First-principles data

| crystal | space group | method | result |
|---|---|---|---|
| NH4NaMnP2O7·3H2O | Cc, No. 9 | r²SCAN+U | mean Bader effective charge QB of Na 0.90 e; mean Bader effective charge QB of Mn 1.62 e; mean Bader effective charge QB of P 3.86 e; mean Bader effective charge QB of O -1.48 e; mean Bader effective charge QB of N -1.20 e; mean Bader effective charge QB of H 0.58 e |
| C19H13BF2N2O2 | Cc, No. 9 | r²SCAN+rVV10 | mean Bader effective charge QB of C 0.19 e; mean Bader effective charge QB of H 0.08 e; mean Bader effective charge QB of B 2.45 e; mean Bader effective charge QB of O -1.23 e; mean Bader effective charge QB of N -1.44 e; mean Bader effective charge QB of F -0.86 e |
| GaIn2Ag3Se6 | C2, No. 5 | r²SCAN+rVV10 | mean Bader effective charge QB of Ag 0.33 e; mean Bader effective charge QB of In 1.14 e; mean Bader effective charge QB of Ga 1.09 e; mean Bader effective charge QB of Se -0.73 e |
| RuLuNaH6 | F-43m, No. 216 | DFT-r2SCAN | mean Bader effective charge QB of Na 0.83 e; mean Bader effective charge QB of Lu 1.96 e; mean Bader effective charge QB of Ru -0.03 e; mean Bader effective charge QB of H -0.46 e |
| Mo2P4O15 | P2_1, No. 4 | r²SCAN+U | mean Bader effective charge QB of Mo 2.72 e; mean Bader effective charge QB of P 3.92 e; mean Bader effective charge QB of O -1.41 e |
| Rh3Mn2V | Pmmm, No. 47 | DFT-r2SCAN | mean Bader effective charge QB of V 1.19 e; mean Bader effective charge QB of Mn 0.74 e; mean Bader effective charge QB of Rh -0.89 e |
| Be2YCsCl8 | R-3, No. 148 | r²SCAN+rVV10 | mean Bader effective charge QB of Cs 0.89 e; mean Bader effective charge QB of Y 2.21 e; mean Bader effective charge QB of Be 1.73 e; mean Bader effective charge QB of Cl -0.82 e |
| C12H12N2O7 | P2_12_12, No. 18 | r²SCAN+rVV10 | mean Bader effective charge QB of C 0.58 e; mean Bader effective charge QB of H 0.38 e; mean Bader effective charge QB of O -1.24 e; mean Bader effective charge QB of N -1.38 e |
| C12H9NO3 | P-1, No. 2 | r²SCAN+rVV10 | mean Bader effective charge QB of C 0.04 e; mean Bader effective charge QB of H 0.14 e; mean Bader effective charge QB of O -0.72 e; mean Bader effective charge QB of N 0.37 e |
| Ti4NbCo5 | P4/mmm | DFT-r2SCAN | mean Bader effective charge QB of Ti 1.32 e; mean Bader effective charge QB of Nb 0.78 e; mean Bader effective charge QB of Co -1.22 e |
| Li4Cr2Sn3V3O16 | P1 | r²SCAN+U | mean Bader effective charge QB of Li 0.89 e; mean Bader effective charge QB of Cr 1.90 e; mean Bader effective charge QB of Sn 2.51 e; mean Bader effective charge QB of V 2.01 e; mean Bader effective charge QB of O -1.31 e |
| Y2UAs3 | I4/mmm | DFT-r2SCAN | mean Bader effective charge QB of Y 1.81 e; mean Bader effective charge QB of U 1.66 e; mean Bader effective charge QB of As -1.76 e |
| Ti6NbGa5 | Immm | DFT-r2SCAN | mean Bader effective charge QB of Ti 1.03 e; mean Bader effective charge QB of Nb -0.37 e; mean Bader effective charge QB of Ga -1.16 e |
| Ti3PdTe6 | R-3, No. 148 | DFT-r2SCAN | mean Bader effective charge QB of Pd -0.09 e; mean Bader effective charge QB of Ti 1.46 e; mean Bader effective charge QB of Te -0.71 e |
| Sc2Ba3O5Se | P4/mmm, No. 123 | DFT-r2SCAN | mean Bader effective charge QB of Ba 1.49 e; mean Bader effective charge QB of Sc 2.03 e; mean Bader effective charge QB of O -1.42 e; mean Bader effective charge QB of Se -1.43 e |
| Al2Zn2Cu7 | Imm2, No. 44 | DFT-r2SCAN | mean Bader effective charge QB of Cu -0.45 e; mean Bader effective charge QB of Zn 0.05 e; mean Bader effective charge QB of Al 1.51 e |
| Hf2TiN2 | C2/m | DFT-r2SCAN | mean Bader effective charge QB of Hf 1.54 e; mean Bader effective charge QB of Ti 0.89 e; mean Bader effective charge QB of N -1.98 e |
| MnCr2Se4 | C2/m | DFT-r2SCAN | mean Bader effective charge QB of Mn 1.19 e; mean Bader effective charge QB of Cr 1.25 e; mean Bader effective charge QB of Se -0.92 e |
| RbLaS2O8 | P2/c, No. 13 | DFT-r2SCAN | mean Bader effective charge QB of Rb 0.92 e; mean Bader effective charge QB of La 2.33 e; mean Bader effective charge QB of S 4.07 e; mean Bader effective charge QB of O -1.42 e |
| GaTlK2Br4 | P2/m, No. 10 | r²SCAN+rVV10 | mean Bader effective charge QB of K 0.83 e; mean Bader effective charge QB of Tl 0.66 e; mean Bader effective charge QB of Ga 0.68 e; mean Bader effective charge QB of Br -0.75 e |
| CoSrCl4 | I4_1/a, No. 88 | r²SCAN+U+rVV10 | mean Bader effective charge QB of Sr 1.65 e; mean Bader effective charge QB of Co 1.27 e; mean Bader effective charge QB of Cl -0.73 e |
| La2GeAs | Cmcm | r²SCAN+rVV10 | mean Bader effective charge QB of La 1.49 e; mean Bader effective charge QB of Ge -1.22 e; mean Bader effective charge QB of As -1.76 e |
| InSr2LiB4O10 | P2_1/c, No. 14 | DFT-r2SCAN | mean Bader effective charge QB of Li 0.91 e; mean Bader effective charge QB of Sr 1.67 e; mean Bader effective charge QB of In 2.06 e; mean Bader effective charge QB of B 2.41 e; mean Bader effective charge QB of O -1.60 e |
| ZrCoSi2 | Immm | DFT-r2SCAN | mean Bader effective charge QB of Zr 1.62 e; mean Bader effective charge QB of Co -1.23 e; mean Bader effective charge QB of Si -0.20 e |
| C12H10Cl2CsN2O4 | P-1 | r²SCAN+rVV10 | mean Bader effective charge QB of Cs 0.92 e; mean Bader effective charge QB of C 0.44 e; mean Bader effective charge QB of O -1.22 e; mean Bader effective charge QB of N -1.26 e; mean Bader effective charge QB of H 0.15 e; mean Bader effective charge QB of Cl -0.17 e |
| Zn4Au4Mg3 | Immm, No. 71 | DFT-r2SCAN | mean Bader effective charge QB of Mg 1.61 e; mean Bader effective charge QB of Au -1.45 e; mean Bader effective charge QB of Zn 0.24 e |
| Mo6Nb5Sc | Immm, No. 71 | DFT-r2SCAN | mean Bader effective charge QB of Sc 1.36 e; mean Bader effective charge QB of Nb 0.51 e; mean Bader effective charge QB of Mo -0.65 e |
| LiScPd2 | P4/mmm | DFT-r2SCAN | mean Bader effective charge QB of Li 0.85 e; mean Bader effective charge QB of Sc 1.59 e; mean Bader effective charge QB of Pd -1.22 e |
| Ga4Pt5Ba2 | Fmmm, No. 69 | DFT-r2SCAN | mean Bader effective charge QB of Ba 1.33 e; mean Bader effective charge QB of Pt -0.93 e; mean Bader effective charge QB of Ga 0.50 e |
| UCoH6 | R-3m | DFT-r2SCAN | mean Bader effective charge QB of U 2.04 e; mean Bader effective charge QB of Co 0.33 e; mean Bader effective charge QB of H -0.39 e |
| ZrMgSb2 | P-3m1, No. 164 | r²SCAN+rVV10 | mean Bader effective charge QB of Mg 1.60 e; mean Bader effective charge QB of Zr 1.54 e; mean Bader effective charge QB of Sb -1.57 e |
| TmPb2SbO6 | C2/c, No. 15 | DFT-r2SCAN | mean Bader effective charge QB of Pb 1.38 e; mean Bader effective charge QB of Tm 2.22 e; mean Bader effective charge QB of Sb 3.07 e; mean Bader effective charge QB of O -1.34 e |